Computed values

Crystal	Space group	Theory	B0 [GPa]
Tl3MoBrF5	Cm	r2SCAN+U	27